HSE06 gives Ru2TiGe [Fm-3m] a ΔEf of -0.98 eV/atom.

r2SCAN predicts that Ta2Ag2Al2C(0001) [R-3m] (remark: on (0001), next to Ag) has an activation barrier Ea for dissociative adsorption of H2O(g) calculated with the r2SCAN functional of 1.29 eV, a r2SCAN E_act for H2O_ads dissociation of 1.57 eV, a H2O dissociation TS energy (r2SCAN) of 1.29 eV and a r2SCAN dissociative adsorption energy of H2O (adjacent fragments) of 0.70 eV.

r2SCAN predicts that Ti2BiSb3 [Fmm2] has a calculated density of 8.31 g/cc, a decomposition energy (negative if stable) of 54 meV per atom, an atomisation energy per atom of 3.54 eV/atom and a total DOS at the Fermi energy of 0.23 per eV per atom.

r2SCAN gives Ti4Hg2InC3 [R3m] a V/N of 14.9 Å³ per atom.